First-principles data

[DFT (PBEsol)] Cu2NiAl3 in P4/mmm: volume = 12.5 Å³/atom
[r2SCAN meta-GGA] Au2SiSb in R-3m, in the Au2GeSb lattice: resistivity times mean free path, ρλ (in the basal plane) = 8.291 10⁻¹⁶ Ω m², resistivity times mean free path, ρλ (along c) = 9.496 10⁻¹⁶ Ω m²